At the r²SCAN level, O_As in zinc blende GaAs (total spin moment of 0 μB in the +1 charge state and 1 μB in the 0 charge state) (remark: one charge is never the lowest (negative U); such values missed their lab check) shows an emission bandwidth at 0 K for hole capture by a center of charge 0 of 0.16 eV. According to HISS, the (H_i + W_Hf) complex in monoclinic HfO2 (#14) (total spin moment of 1 μB in the 0 charge state and 2 μB in the -1 charge state) (remark: the host also self-traps holes; such values missed their lab check) has an emission bandwidth at 0 K for hole capture by a center of charge -1 of 0.54 eV. At the HISS level, the (V_Ge + In_Ge) complex in alpha-Ge (total spin moment of 0 μB in the -1 charge state and 1 μB in the -2 charge state) (remark: it has rearranged away from the named sites; the spin is unsure; such values missed their lab check) shows a PL FWHM (0 K, electron capture, initial charge -1) of 0.05 eV and an emission bandwidth at 0 K for hole capture by a center of charge -2 of 0.04 eV. At the HISS level, F_C in 3C-SiC (#216) (total spin moment of 0 μB in the +3 charge state and 1 μB in the +2 charge state) (remark: such values missed their lab check) shows a PL FWHM (0 K, electron capture, initial charge +3) of 0.28 eV and an emission bandwidth at 0 K for hole capture by a center of charge +2 of 0.32 eV.